Computed values

crystal & symmetry & system & method & remark & substitutional energy [eV] \\
\hline
InGaAs2 & P3m1 & substitutional Zn impurity at the In site (Zn_In) (site 1 of 2), 1 out of 8 & PBE+D3 & doubtful: it includes the strain energy of another functional's geometry & 0.07 \\
Si3Ge & P-4m2 & As substituting for Si (next to 2 Ge and 2 Si), 1 in 24 & GGA-PBEsol & - & 0.43 \\